SrCu$_6$O$_4$ (Pbcn, #60) was studied in r2SCAN+U, where its G equals 11 GPa and its elastic modulus equals 32 GPa.